{"formula": "nitrogen-on-oxygen substitutional defect in amorphous indium-gallium-zinc oxide (In:Ga:Zn molar ratio of 1:1:4)", "case": "on a fourfold-coordinated O site with Ga (1.84, 1.88 Å) and Zn (2.02, 2.25 Å) neighbors in the defect-free host", "xc": "DFT-r2SCAN", "remark": "a learned potential made the glass; not checked against measurements, and a related check on crystals missed; one site in one model; includes a lasting rearrangement of the glass", "ΔE_rxn of O vacancy filling (½N2 reference, charge 0 → -1, EF = EC, negative when favored) [eV]": 0.27, "ΔE_rxn of O vacancy filling (½N2 reference, charge +2 → -1, EF = EC, negative when favored) [eV]": 0.42}
{"formula": "fluorine-on-oxygen substitutional defect in amorphous indium-gallium-zinc oxide (In:Ga:Zn molar ratio of 4:2:3)", "case": "O site with Ga–O = 1.83 Å, Zn–O = 2.03 Å and In–O = 2.18 Å before defect formation", "xc": "DFT-HSE06", "remark": "a learned potential made the glass; not checked against measurements; one site in one model", "ΔE_rxn of O vacancy filling (½F2 reference, charge 0 → +1, EF = EC, negative when favored) [eV]": -4.99, "ΔE_rxn of O vacancy filling (½F2 reference, charge +2 → +1, EF = EC, negative when favored) [eV]": -4.96}
{"formula": "nitrogen-on-oxygen substitutional defect in amorphous indium-gallium-zinc oxide (In:Ga:Zn molar ratio of 1:2:1)", "case": "at an O position whose bonds measured 1.87 and 1.91 Å to Zn and 1.99 Å to In before the defect was introduced", "xc": "DFT-r2SCAN", "remark": "a learned potential made the glass; not checked against measurements, and a related check on crystals missed; one site in one model", "ΔE_rxn of O vacancy filling (½N2 reference, charge 0 → -1, EF = EC, negative when favored) [eV]": 0.43, "ΔE_rxn of O vacancy filling (½N2 reference, charge +2 → -1, EF = EC, negative when favored) [eV]": -0.20}
{"formula": "fluorine-on-oxygen substitutional defect in amorphous indium-gallium-zinc oxide (In:Ga:Zn molar ratio of 3:2:1)", "case": "O position, pre-defect bond distances (Å): 1.87 (Ga), 2.04 (Zn), 2.09 (Zn), 2.10 (In)", "xc": "DD-PBE0", "remark": "a learned potential made the glass; not checked against measurements; one site in one model", "ΔE_rxn of O vacancy filling (½F2 reference, charge 0 → +1, EF = EC, negative when favored) [eV]": -4.13, "ΔE_rxn of O vacancy filling (½F2 reference, charge +2 → +1, EF = EC, negative when favored) [eV]": -4.80}
{"formula": "substitutional fluorine impurity (F_O) in amorphous InGaZnO4 prepared by melt quenching at 270 K/ps", "case": "O site with d(O–Ga) = 1.82 Å and d(O–In) = 2.14, 2.32 Å in the defect-free cell", "xc": "HISS", "remark": "a learned potential made the glass; not checked against measurements; one site in one model", "ΔE_rxn of O vacancy filling (½F2 reference, charge 0 → +1, EF = EC, negative when favored) [eV]": -4.01, "ΔE_rxn of O vacancy filling (½F2 reference, charge +2 → +1, EF = EC, negative when favored) [eV]": -4.54}
{"formula": "nitrogen substituting for oxygen in amorphous gallium zinc oxide with Ga:Zn = 1:2", "case": "O site originally coordinated by four Zn atoms at 1.96, 1.97, 1.99 and 2.00 Å", "xc": "DFT-r2SCAN", "remark": "a learned potential made the glass; not checked against measurements, and a related check on crystals missed; one site in one model", "ΔE_rxn of O vacancy filling (½N2 reference, charge 0 → -1, EF = EC, negative when favored) [eV]": 0.21, "ΔE_rxn of O vacancy filling (½N2 reference, charge +2 → -1, EF = EC, negative when favored) [eV]": -0.16}
{"formula": "F on O's site in amorphous Ga-Zn oxide (Ga:Zn = 2:1)", "case": "at an O site originally bonded to Ga at 1.82 Å, Ga at 1.84 Å, Zn at 1.95 Å", "xc": "HSE06 (relaxed in HSE06)", "remark": "a learned potential made the glass; not checked against measurements; one site in one model; includes a lasting rearrangement of the glass", "ΔE_rxn of O vacancy filling (½F2 reference, charge 0 → +1, EF = EC, negative when favored) [eV]": -3.96, "ΔE_rxn of O vacancy filling (½F2 reference, charge +2 → +1, EF = EC, negative when favored) [eV]": -5.17}
{"formula": "nitrogen-on-oxygen substitutional defect in amorphous indium-gallium-zinc oxide (In:Ga:Zn molar ratio of 3:1:2)", "case": "O position, pre-defect bond distances (Å): 1.85 (Ga), 2.02 (Zn), 2.05 (Zn), 2.11 (In)", "xc": "HISS", "remark": "a learned potential made the glass; not checked against measurements, and a related check on crystals missed; one site in one model", "ΔE_rxn of O vacancy filling (½N2 reference, charge 0 → -1, EF = EC, negative when favored) [eV]": 0.51, "ΔE_rxn of O vacancy filling (½N2 reference, charge +2 → -1, EF = EC, negative when favored) [eV]": 0.62}
{"formula": "F on O's site in amorphous In-Ga-Zn oxide (In:Ga:Zn = 1:1:2)", "case": "at an O site originally bonded to Zn at 1.97 Å, Zn at 2.07 Å, In at 2.13 Å, In at 2.29 Å", "xc": "DFT-HSE06", "remark": "a learned potential made the glass; not checked against measurements; one site in one model", "ΔE_rxn of O vacancy filling (½F2 reference, charge 0 → +1, EF = EC, negative when favored) [eV]": -4.34, "ΔE_rxn of O vacancy filling (½F2 reference, charge +2 → +1, EF = EC, negative when favored) [eV]": -5.24}
{"formula": "N on O's site in amorphous Ga-Zn oxide (Ga:Zn = 5:1)", "case": "at an O site originally bonded to Ga at 1.81 Å, Ga at 1.87 Å, Ga at 1.96 Å", "xc": "DFT-r2SCAN", "remark": "a learned potential made the glass; not checked against measurements, and a related check on crystals missed; one site in one model", "ΔE_rxn of O vacancy filling (½N2 reference, charge 0 → -1, EF = EC, negative when favored) [eV]": -0.26, "ΔE_rxn of O vacancy filling (½N2 reference, charge +2 → -1, EF = EC, negative when favored) [eV]": -1.43}
{"formula": "F on O's site in amorphous In-Ga oxide (In:Ga = 3:1)", "case": "at an O site originally bonded to Ga at 1.84 Å, Ga at 1.98 Å, In at 2.24 Å, In at 2.43 Å", "xc": "DD-PBE0", "remark": "a learned potential made the glass; not checked against measurements; one site in one model", "ΔE_rxn of O vacancy filling (½F2 reference, charge 0 → +1, EF = EC, negative when favored) [eV]": -4.51, "ΔE_rxn of O vacancy filling (½F2 reference, charge +2 → +1, EF = EC, negative when favored) [eV]": -4.11}
{"formula": "chlorine substituting for oxygen in amorphous indium gallium oxide with In:Ga = 1:2", "case": "O site originally coordinated by three Ga atoms at 1.86, 1.87 and 2.06 Å", "xc": "DFT-HSE06", "remark": "a learned potential made the glass; not checked against measurements; one site in one model; includes a lasting rearrangement of the glass", "ΔE_rxn of O vacancy filling (½Cl2 reference, charge 0 → +1, EF = EC, negative when favored) [eV]": -2.34, "ΔE_rxn of O vacancy filling (½Cl2 reference, charge +2 → +1, EF = EC, negative when favored) [eV]": -2.03}
{"formula": "nitrogen substituting for oxygen in amorphous indium zinc oxide with In:Zn = 1:5", "case": "avg. over sites", "xc": "DFT-HSE06", "remark": "a learned potential made the glass; not checked against measurements, and a related check on crystals missed; the sites that gave a value needn't be typical", "ΔE_rxn of O vacancy filling (½N2 reference, charge 0 → -1, EF = EC, negative when favored) [eV]": 0.64, "ΔE_rxn of O vacancy filling (½N2 reference, charge +2 → -1, EF = EC, negative when favored) [eV]": 0.96}
{"formula": "fluorine-on-oxygen substitutional defect in amorphous indium-gallium-zinc oxide (In:Ga:Zn molar ratio of 1:4:1)", "case": "at an O position whose bonds measured 1.87 and 2.10 Å to Ga and 2.18 Å to In before the defect was introduced", "xc": "DFT-r2SCAN", "remark": "a learned potential made the glass; not checked against measurements; one site in one model", "ΔE_rxn of O vacancy filling (½F2 reference, charge 0 → +1, EF = EC, negative when favored) [eV]": -5.44, "ΔE_rxn of O vacancy filling (½F2 reference, charge +2 → +1, EF = EC, negative when favored) [eV]": -4.61}
{"formula": "chlorine-on-oxygen substitutional defect in amorphous indium-gallium-zinc oxide (In:Ga:Zn molar ratio of 5:1:6)", "case": "O site originally coordinated by three Zn at 1.94, 1.97 and 2.03 Å and one In at 2.10 Å", "xc": "DFT-r2SCAN", "remark": "a learned potential made the glass; not checked against measurements; one site in one model", "ΔE_rxn of O vacancy filling (½Cl2 reference, charge 0 → +1, EF = EC, negative when favored) [eV]": -2.50, "ΔE_rxn of O vacancy filling (½Cl2 reference, charge +2 → +1, EF = EC, negative when favored) [eV]": -1.43}
{"formula": "F on O's site in amorphous In-Ga-Zn oxide (In:Ga:Zn = 2:1:2)", "case": "at an O site originally bonded to Ga at 1.82 Å, In at 2.17 Å, In at 2.27 Å, In at 2.31 Å", "xc": "DFT-r2SCAN", "remark": "a learned potential made the glass; not checked against measurements; one site in one model", "ΔE_rxn of O vacancy filling (½F2 reference, charge 0 → +1, EF = EC, negative when favored) [eV]": -4.73, "ΔE_rxn of O vacancy filling (½F2 reference, charge +2 → +1, EF = EC, negative when favored) [eV]": -4.40}
{"formula": "chlorine substituting for oxygen in amorphous Ga2O3", "case": "avg. over sites", "xc": "DFT-HSE06", "remark": "a learned potential made the glass; not checked against measurements", "ΔE_rxn of O vacancy filling (½Cl2 reference, charge 0 → +1, EF = EC, negative when favored) [eV]": -0.29, "ΔE_rxn of O vacancy filling (½Cl2 reference, charge +2 → +1, EF = EC, negative when favored) [eV]": -2.23}
{"formula": "nitrogen substituting for oxygen in amorphous indium gallium oxide with In:Ga = 1:5", "case": "at an O position whose bonds measured 1.87 and 1.94 Å to Ga and 2.16 Å to In before the defect was introduced", "xc": "HISS", "remark": "a learned potential made the glass; not checked against measurements, and a related check on crystals missed; one site in one model", "ΔE_rxn of O vacancy filling (½N2 reference, charge 0 → -1, EF = EC, negative when favored) [eV]": -1.60, "ΔE_rxn of O vacancy filling (½N2 reference, charge +2 → -1, EF = EC, negative when favored) [eV]": -3.25}
{"formula": "chlorine substituting for oxygen in amorphous gallium zinc oxide with Ga:Zn = 1:1", "case": "at an O position whose bonds measured 1.84 and 1.89 Å to Ga and 1.91 Å to Zn before the defect was introduced", "xc": "DFT-HSE06", "remark": "a learned potential made the glass; not checked against measurements; one site in one model", "ΔE_rxn of O vacancy filling (½Cl2 reference, charge 0 → +1, EF = EC, negative when favored) [eV]": -1.16, "ΔE_rxn of O vacancy filling (½Cl2 reference, charge +2 → +1, EF = EC, negative when favored) [eV]": -2.60}
{"formula": "N on O's site in amorphous In-Zn oxide (In:Zn = 2:1)", "case": "at an O site originally bonded to Zn at 1.96 Å, Zn at 2.04 Å, In at 2.13 Å, In at 2.20 Å", "xc": "DFT-r2SCAN", "remark": "a learned potential made the glass; not checked against measurements, and a related check on crystals missed; one site in one model", "ΔE_rxn of O vacancy filling (½N2 reference, charge 0 → -1, EF = EC, negative when favored) [eV]": 0.92, "ΔE_rxn of O vacancy filling (½N2 reference, charge +2 → -1, EF = EC, negative when favored) [eV]": 2.01}
{"formula": "chlorine substituting for oxygen in amorphous indium zinc oxide with In:Zn = 5:1", "case": "O site originally coordinated by three In atoms at 2.04, 2.07 and 2.11 Å", "xc": "DFT-r2SCAN", "remark": "a learned potential made the glass; not checked against measurements; one site in one model", "ΔE_rxn of O vacancy filling (½Cl2 reference, charge 0 → +1, EF = EC, negative when favored) [eV]": -2.37, "ΔE_rxn of O vacancy filling (½Cl2 reference, charge +2 → +1, EF = EC, negative when favored) [eV]": -1.83}
{"formula": "chlorine-on-oxygen substitutional defect in amorphous indium-gallium-zinc oxide (In:Ga:Zn molar ratio of 2:1:1)", "case": "O site originally coordinated by three In atoms at 2.02, 2.06 and 2.12 Å", "xc": "DD-PBE0", "remark": "a learned potential made the glass; not checked against measurements; one site in one model", "ΔE_rxn of O vacancy filling (½Cl2 reference, charge 0 → +1, EF = EC, negative when favored) [eV]": -0.36, "ΔE_rxn of O vacancy filling (½Cl2 reference, charge +2 → +1, EF = EC, negative when favored) [eV]": -1.59}
{"formula": "fluorine-on-oxygen substitutional defect in amorphous indium-gallium-zinc oxide (In:Ga:Zn molar ratio of 1:3:2)", "case": "at an O position whose bonds measured 1.82 and 1.83 Å to Ga and 1.99 Å to Zn before the defect was introduced", "xc": "DD-PBE0", "remark": "a learned potential made the glass; not checked against measurements; one site in one model", "ΔE_rxn of O vacancy filling (½F2 reference, charge 0 → +1, EF = EC, negative when favored) [eV]": -3.21, "ΔE_rxn of O vacancy filling (½F2 reference, charge +2 → +1, EF = EC, negative when favored) [eV]": -5.98}
{"formula": "N on O's site in amorphous In-Ga-Zn oxide (In:Ga:Zn = 2:1:3)", "case": "at an O site originally bonded to Zn at 1.85 Å, Zn at 2.10 Å, In at 2.15 Å", "xc": "DD-PBE0", "remark": "a learned potential made the glass; not checked against measurements, and a related check on crystals missed; one site in one model", "ΔE_rxn of O vacancy filling (½N2 reference, charge 0 → -1, EF = EC, negative when favored) [eV]": 1.00, "ΔE_rxn of O vacancy filling (½N2 reference, charge +2 → -1, EF = EC, negative when favored) [eV]": 0.48}
{"formula": "N on O's site in amorphous In-Ga oxide (In:Ga = 1:1)", "case": "at an O site originally bonded to Ga at 1.81 Å, In at 2.05 Å, In at 2.21 Å", "xc": "DFT-HSE06", "remark": "a learned potential made the glass; not checked against measurements, and a related check on crystals missed; one site in one model", "ΔE_rxn of O vacancy filling (½N2 reference, charge 0 → -1, EF = EC, negative when favored) [eV]": 1.13, "ΔE_rxn of O vacancy filling (½N2 reference, charge +2 → -1, EF = EC, negative when favored) [eV]": 1.07}
{"formula": "nitrogen substituting for oxygen in amorphous indium gallium oxide with In:Ga = 2:1", "case": "O site with d(O–Ga) = 1.90 Å and d(O–In) = 2.03, 2.18 Å in the defect-free cell", "xc": "DD-PBE0", "remark": "a learned potential made the glass; not checked against measurements, and a related check on crystals missed; one site in one model", "ΔE_rxn of O vacancy filling (½N2 reference, charge 0 → -1, EF = EC, negative when favored) [eV]": 1.21, "ΔE_rxn of O vacancy filling (½N2 reference, charge +2 → -1, EF = EC, negative when favored) [eV]": 0.94}
{"formula": "fluorine-on-oxygen substitutional defect in amorphous indium-gallium-zinc oxide (In:Ga:Zn molar ratio of 10:1:1)", "case": "O site, original bond lengths 1.97 Å (Zn), 2.13 Å (In), 2.15 Å (Ga), 2.21 Å (In)", "xc": "HISS", "remark": "a learned potential made the glass; not checked against measurements; one site in one model", "ΔE_rxn of O vacancy filling (½F2 reference, charge +2 → +1, EF = EC, negative when favored) [eV]": -4.74}
{"formula": "nitrogen substituting for oxygen in amorphous gallium zinc oxide with Ga:Zn = 1:5", "case": "O site with d(O–Ga) = 1.81 Å and d(O–Zn) = 1.86, 1.92 Å in the defect-free cell", "xc": "DFT-HSE06", "remark": "a learned potential made the glass; not checked against measurements, and a related check on crystals missed; one site in one model", "ΔE_rxn of O vacancy filling (½N2 reference, charge 0 → -1, EF = EC, negative when favored) [eV]": 0.58, "ΔE_rxn of O vacancy filling (½N2 reference, charge +2 → -1, EF = EC, negative when favored) [eV]": 0.53}